Computed values

monoclinic HfO2 [P21/c], Mg on Hf's site next to interstitial Cu, charge 0, spin 1/2, about C1 symmetry, nucleus: Cu with 4 O at 1.90 to 1.95 Å, 1 Mg at 2.46 Å and 1 Hf at 2.65 Å, part of the defect and with the most spin by PBEsol on HSE06 geometries => net unpaired spin inside the atomic Voronoi polyhedron 0.529 electrons
4H-SiC [No. 186], Ru in an interstitial position (Ru_i), 4H polytype, charge -1, spin 1/2, about C1 symmetry, nucleus: Si with 4 C at 1.86 to 2.01 Å and 1 Ru at 2.28 Å, 2.28 Å from the atom with the most spin by HSE06 => net unpaired spin inside the atomic Voronoi polyhedron 0.007 electrons, Ns↑ − Ns↓ in the atom's PAW sphere -0.002 electrons, PAW-sphere p spin population of the atom -0.004 electrons, integrated d spin density inside the atomic PAW sphere 0.006 electrons